Computed values

| formula | case | method | remark | result |
|---|---|---|---|---|
| Ru(0001) (clean surface) | reaction [C4H9S]* + CoCp2 → C5H5* + [C4H9S]Co(C5H5) (CoCp2 = bis(cyclopentadienyl)cobalt) at a full inhibitor layer of butanethiol (bound by BuSH → C4H9S* + ½ H2; 5.7 per nm²), less one molecule per cell,, 1.57 nm² cell | rev-vdW-DF2//r2SCAN+rVV10 | not checked against measurements; from a constrained structure, not a true saddle; the true top may be higher | transition-state energy (relative to the separated reactants) 1.52 eV; activation barrier (from the adsorbed state) 1.98 eV |
| OH-covered wurtzite CoO(0001) (5.7 bridging OH/nm²) as a model for the native oxide on Co | reaction HfCl4 → HfCl3* + Cl* at a full inhibitor layer of butylphosphonic acid (bound by BuPO3H2 → PC4H10O3* + H*; 2.8 per nm²), 1.40 nm² cell | rev-vdW-DF2//r2SCAN+rVV10 | not checked against measurements; a higher saddle may lie on the way; from a constrained structure, not a true saddle; this method nearly closes the oxide's gap | transition-state energy (relative to the separated reactants) -0.82 eV; activation barrier (from the adsorbed state) 0.49 eV; shift of the transition-state energy by the inhibitor (inhibited less uninhibited surface, each at its best site) 1.52 eV |
| methylated a-SiO2 (SiOCH model) with 2.8 Si-CH3 and 1.4 OH per nm² | reaction O-H* + Si(OH)(OtBu)3 → O-Si(OH)(OtBu)2* + tBuOH (Si(OH)(OtBu)3 = tris(tert-butoxy)(hydroxy)silane) at a full inhibitor layer of (dimethylamino)trimethylsilane (bound by SiMe3(NMe2) + H* → SiC3H9* + C2H7N; 0.7 per nm²), 1.45 nm² cell | optB88-vdW//r2SCAN+rVV10 | not checked against measurements; one patch of a glass that a learned potential made; the slab may have a lower form | transition-state energy (relative to the separated reactants) 0.75 eV; activation barrier (from the adsorbed state) 2.02 eV; shift of the transition-state energy by the inhibitor (inhibited less uninhibited surface, each at its best site) 0.99 eV; reaction energy (from the separated reactants to the adsorbed products) -0.65 eV; reaction energy (from the separated reactants to the separated products) -0.18 eV |
| amorphous HfO2 with 6.7 OH per nm² | reaction O-H* + ZrCl4 → O-ZrCl3* + HCl at a full inhibitor layer of aniline (bound by aniline + OH* → C6H6N* + H2O; 4.2 per nm²), less one molecule per cell,, 1.19 nm² cell | optB88-vdW//r2SCAN+rVV10 | not checked against measurements; one patch of a glass that a learned potential made | transition-state energy (relative to the separated reactants) -0.52 eV; activation barrier (from the adsorbed state) 1.14 eV; shift of the transition-state energy by the inhibitor (inhibited less uninhibited surface, each at its best site) 0.95 eV; reaction energy (from the separated reactants to the adsorbed products) -0.72 eV; reaction energy (from the separated reactants to the separated products) -0.90 eV |
| Cu(111) (clean surface) | reaction [C4H9S]* + Ru(chd)(CO)3 → [C4H9S]Ru(chd)(CO)2* + CO (Ru(chd)(CO)3 = tricarbonyl(1,3-cyclohexadiene)ruthenium) at a full inhibitor layer of butanethiol (bound by BuSH → C4H9S* + ½ H2; 6.1 per nm²), 1.48 nm² cell | optB88-vdW//r2SCAN+rVV10 | not checked against measurements; from a constrained structure, not a true saddle | transition-state energy (relative to the separated reactants) 6.79 eV; activation barrier (from the adsorbed state) 7.32 eV |
| OH-terminated a-WO3 (4.1 OH/nm²) as a model for tungsten native oxide | reaction MoCl5 → MoCl4* + Cl* at a full inhibitor layer of acetic acid (bound by AcOH + OH* → C2H3O2* + H2O; 3.4 per nm²), less one molecule per cell,, 1.46 nm² cell | optB88-vdW//r2SCAN+rVV10 | not checked against measurements; a higher saddle may lie on the way; an unconfirmed saddle; one patch of a glass that a learned potential made | transition-state energy (relative to the separated reactants) -0.68 eV; activation barrier (from the adsorbed state) 0.47 eV; shift of the transition-state energy by the inhibitor (inhibited less uninhibited surface, each at its best site) 0.14 eV |
| bare (100) face of TiN | reaction [C6H6N]* + Mo(MeCp)(CO)2(NO) → [C6H6N]Mo(MeCp)(CO)(NO)* + CO (Mo(MeCp)(CO)2(NO) = dicarbonyl(methylcyclopentadienyl)(nitrosyl)molybdenum) at a full inhibitor layer of aniline (bound by aniline → C6H6N* + ½ H2; 4.5 per nm²), 1.78 nm² cell | r2SCAN+rVV10 | not checked against measurements; from a constrained structure, not a true saddle | transition-state energy (relative to the separated reactants) 3.67 eV |
| a-Si3N4 surface bearing 4.3 NH2 groups and 4.3 NH groups per nm² | reaction N-H* + Ru(tmm)(CO)3 → N-Ru(CO)3(tmm·H)* (Ru(tmm)(CO)3 = tricarbonyl(trimethylenemethane)ruthenium) at a full inhibitor layer of octylphosphonic acid (bound by OctPO3H2 + NH2* → PC8H18O3* + NH3; 4.3 per nm²), less one molecule per cell,, 1.16 nm² cell | ωB97M-V//r2SCAN+rVV10 | not checked against measurements; a lower path may exist; energies may be too low, as the slab itself rearranged; from a constrained structure, not a true saddle; its edge-sharing tetrahedra may be unusually reactive; one patch of a glass that a learned potential made; the reference layer relaxed to a lower form; the slab has a lower form | transition-state energy (relative to the separated reactants) 5.22 eV; activation barrier (from the adsorbed state) 6.01 eV; shift of the transition-state energy by the inhibitor (inhibited less uninhibited surface, each at its best site) 4.67 eV |
| Si0.5Ge0.5(100) with OH on the Si end and H on the Ge end of each dimer, placed on alternate sides of the row | reaction O-H* + HfCl4 → O-HfCl3* + HCl at a full inhibitor layer of (dimethylamino)trimethylsilane (bound by SiMe3(NMe2) + H* → SiC3H9* + C2H7N; 3.3 per nm²), less one molecule per cell,, 1.22 nm² cell | HSE06-D3(BJ)//r2SCAN+rVV10 | not checked against measurements; one random arrangement of the alloy | transition-state energy (relative to the separated reactants) -0.40 eV; activation barrier (from the adsorbed state) 0.87 eV; shift of the transition-state energy by the inhibitor (inhibited less uninhibited surface, each at its best site) 0.19 eV; reaction energy (from the separated reactants to the adsorbed products) -0.55 eV; reaction energy (from the separated reactants to the separated products) -0.33 eV |
| amorphous Al2O3 with 7.2×10¹⁴ OH/cm² | reaction MoCl5 → MoCl4* + Cl* at a full inhibitor layer of (dimethylamino)dimethyl(3,3,3-trifluoropropyl)silane (bound by SiMe2(C2H4CF3)(NMe2) + H* → SiC5H10F3* + C2H7N; 1.8 per nm²), 1.11 nm² cell | HSE06-D3(BJ)//r2SCAN+rVV10 | not checked against measurements; an unconfirmed saddle; one patch of a glass that a learned potential made; other bonds change too; the slab has a lower form | transition-state energy (relative to the separated reactants) 0.03 eV; shift of the transition-state energy by the inhibitor (inhibited less uninhibited surface, each at its best site) 1.99 eV |
| bare W(110) | reaction HfCp(NMe2)3 → C11H22HfN3* + H* (by C-H scission; HfCp(NMe2)3 = (cyclopentadienyl)tris(dimethylamido)hafnium) at a full inhibitor layer of butyltrihydroxysilane (bound by Si(nBu)(OH)3 → SiC4H11O3* + ½ H2; 5.4 per nm²), less one molecule per cell,, 1.48 nm² cell | r2SCAN+rVV10 | not checked against measurements; from a constrained structure, not a true saddle; the reference layer relaxed to a lower form | transition-state energy (relative to the separated reactants) 5.14 eV; activation barrier (from the adsorbed state) 5.90 eV; shift of the transition-state energy by the inhibitor (inhibited less uninhibited surface, each at its best site) 8.35 eV |
| bare Mo(110) | reaction [C2H5O]* + Ru(tmm)(CO)3 → [C2H5O]Ru(tmm)(CO)2* + CO (Ru(tmm)(CO)3 = tricarbonyl(trimethylenemethane)ruthenium) at a full inhibitor layer of ethanol (bound by EtOH → C2H5O* + ½ H2; 5.9 per nm²), less one molecule per cell,, 1.54 nm² cell | r2SCAN+rVV10 | not checked against measurements; a lower path may exist; from a constrained structure, not a true saddle; the reference layer relaxed to a lower form; the top may be a constrained point on the way into the layer | transition-state energy (relative to the separated reactants) 0.51 eV |
| Pt(111) (clean surface) | reaction Ru(acac)2(CO)2 → C12H13O6Ru* + H* (by C-H scission; Ru(acac)2(CO)2 = bis(acetylacetonato)dicarbonylruthenium), 1.67 nm² cell | r2SCAN+rVV10 | this method missed its lab check on barriers | transition-state energy (relative to the separated reactants) -2.28 eV |
| hydroxylated monoclinic ZrO2(-111) facet bearing 4.5 bridging OH groups per square nanometer | reaction MoO2(acac)2 → MoO2(acac)* + acac* (MoO2(acac)2 = bis(acetylacetonato)dioxomolybdenum), 1.33 nm² cell | ωB97M-V//r2SCAN+rVV10 | r2SCAN+rVV10 missed its lab check on barriers; a lower path may exist; the saddle may be that of another motion | transition-state energy (relative to the separated reactants) -1.11 eV |
| H-passivated Si(100)-2×1 with each dimer atom bonded to one H | reaction MoOCl4 → MoOCl3* + Cl* (opening one of the surface's Si-Si bonds), 1.18 nm² cell | HSE06-D3(BJ)//r2SCAN+rVV10 | r2SCAN+rVV10 missed its lab check on barriers; a higher saddle may lie on the way; a spin crossing wasn't calculated; an unconfirmed saddle; its electronic state is in doubt; the path was followed in a higher electronic state | transition-state energy (relative to the separated reactants) -0.15 eV |
| hexagonal La2O3(0001) surface with a hydroxyl density of 10.0 OH/nm² | reaction MoCl5 → MoCl4* + Cl* at a full inhibitor layer of aniline (bound by aniline + OH* → C6H6N* + H2O; 3.3 per nm²), 1.20 nm² cell | HSE06-D3(BJ)//r2SCAN+rVV10 | not checked against measurements; a higher saddle may lie on the way; an unconfirmed saddle; other bonds change too; the inhibitors move aside, over an unknown barrier; the slab has a lower form; the surface has many forms, and lower ones may exist | transition-state energy (relative to the separated reactants) -0.68 eV; shift of the transition-state energy by the inhibitor (inhibited less uninhibited surface, each at its best site) 3.94 eV |
| bare NiSi(010), in the setting Pnma, whose b is the shortest axis | reaction Ru(EtCp)2 → Ru(EtCp)* + EtCp* (Ru(EtCp)2 = bis(ethylcyclopentadienyl)ruthenium) at a full inhibitor layer of (dimethylamino)trimethylsilane (bound by SiMe3(NMe2) → SiC5H14N* + ½ H2; 0.9 per nm²), 1.13 nm² cell | optB88-vdW//r2SCAN+rVV10 | not checked against measurements; from a constrained structure, not a true saddle; the slab has a lower form | transition-state energy (relative to the separated reactants) 0.74 eV; activation barrier (from the adsorbed state) 2.17 eV; shift of the transition-state energy by the inhibitor (inhibited less uninhibited surface, each at its best site) 2.35 eV |
| Rh(111) (clean surface) | reaction [C6H6N]* + MoO2Cl2 → Cl* + [C6H6N]MoO2Cl at a full inhibitor layer of aniline (bound by aniline → C6H6N* + ½ H2; 3.0 per nm²), 0.99 nm² cell | rev-vdW-DF2//r2SCAN+rVV10 | not checked against measurements; an unconfirmed saddle; its electronic state is in doubt; r2SCAN+rVV10's magnetism here may be an artefact | transition-state energy (relative to the separated reactants) 0.06 eV; activation barrier (from the adsorbed state) 0.93 eV |
| amorphous Ta2O5 with 4.7 OH nm⁻² after the reaction O-H* + MoO2Br2 → O-MoO2Br* + HBr | reaction MoO2Br* + H2 → MoHO2* + HBr, 1.27 nm² cell | ωB97M-V//r2SCAN+rVV10 | not checked against measurements; one patch of a glass that a learned potential made; the precursor's own reaction is doubtful; the slab has a lower form | transition-state energy (relative to the separated reactants) 1.60 eV; reaction energy (from the separated reactants to the adsorbed products) 1.00 eV; reaction energy (from the separated reactants to the separated products) 1.29 eV; desorption energy of the gaseous product 0.29 eV |
| bare c-TaN(100) (distorted) | reaction Ta(NMe2)5 → Ta(NMe2)4* + NMe2* (Ta(NMe2)5 = pentakis(dimethylamido)tantalum) at a full inhibitor layer of bis(dimethylamino)dimethylsilane (bound by SiMe2(NMe2)2 → SiC4H12N* + C2H6N*; 1.3 per nm²), 1.54 nm² cell | r2SCAN+rVV10 | not checked against measurements; from a constrained structure, not a true saddle; its electronic state is in doubt; the ideal slab's distortion is peculiar to this cell | transition-state energy (relative to the separated reactants) 0.50 eV; activation barrier (from the adsorbed state) 1.40 eV; shift of the transition-state energy by the inhibitor (inhibited less uninhibited surface, each at its best site) 3.23 eV |
| amorphous MoO3 with 4.1 OH per nm² (a model of molybdenum's native oxide) | reaction O-H* + HfCl4 → O-HfCl3* + HCl at a full inhibitor layer of ethanol (bound by EtOH + OH* → C2H5O* + H2O; 3.4 per nm²), less one molecule per cell,, 1.46 nm² cell | r2SCAN+rVV10 | not checked against measurements; from a constrained structure, not a true saddle; one patch of a glass that a learned potential made; the products lie above the transition state | transition-state energy (relative to the separated reactants) -0.68 eV; shift of the transition-state energy by the inhibitor (inhibited less uninhibited surface, each at its best site) 0.00 eV |
| H-passivated Ge(100)-2×1 with each dimer atom bonded to one H | reaction Ge-H* + RuO4 → Ge-(RuO4·H)*, 1.28 nm² cell | rev-vdW-DF2//r2SCAN+rVV10 | r2SCAN+rVV10 missed its lab check on barriers; a lower path may exist; the path was followed in a higher electronic state | transition-state energy (relative to the separated reactants) -0.38 eV |